First-principles data

crystal, symmetry, system, functional, result
ordered TiNiGe0.5Si0.5, "P2_1/m, No. 11", "(010) surface plane, 7.3 Å thick layer", r²SCAN, calculated band-gap energy 0.00 eV
MnNiTe2, "P-3m1, No. 164", -, GGA-PBEsol, unit cell dimension a 3.969 Å; unit-cell parameter c 5.549 Å; theoretical density 8.092 g/cm^3; mean nearest-neighbour distance 2.661 Å; shortest interatomic contact 2.642 Å
TaTiAl8, "P2/m, No. 10", "B dopant on an Al site (site 1 of 4), substitution level 1/32", PET-MAD-S 1.6 (machine-learned potential), substitution energy 1.51 eV
ordered Mg0.25Zn0.75O, "R3m, No. 160", "(11-20) surface plane, 4.8 Å thick layer", GGA-PBEsol, surface energy γ 1.17 J/m²
purple plague (AuAl2), "Fm-3m, No. 225", "(110) surface plane, 10.7 Å thick layer", GGA-PBEsol, vacuum work function 4.69 eV
antifluorite potassium hexachloroplatinate, -, "(111) surface plane, 17.3 Å thick layer", HSE06@PBE, E_vac − E_CBM 4.55 eV
ordered In0.5Al0.5P0.5As0.5, "R3m, No. 160", "neutral P antisite on the In site, 28-atom host supercell", GGA-PBE, average nearest-neighbor outward relaxation at the defect site -0.061 Å; largest displacement magnitude among host-lattice atoms 0.201 Å
ordered Sn0.375Ge0.625, "R3m, No. 160", "neutral vacancy on the Sn sublattice (site 1 of 3), supercell of 32 atoms, under germanium-rich conditions", GGA-PBEsol, E_f 2.36 eV
Hf2ZrSe5Te, "Cm, No. 8", -, PBE+D3(BJ), V/N 25.1 Å3/atom
ordered Hf0.5Ti0.5GeSi, "F222, No. 22", "(110) surface plane, 10.7 Å thick layer", r²SCAN, DOS near E_F (about ±0.2 eV) 0.416 states/eV per atom
PtPdNi2Ge4, "Pm, No. 6", -, GGA-PBEsol, V/N 14.6 Å3/atom
PdNiGe2, "Pmn2_1, No. 31", "(100) surface plane, 3.6 Å thick layer", r²SCAN, vacuum work function 5.00 eV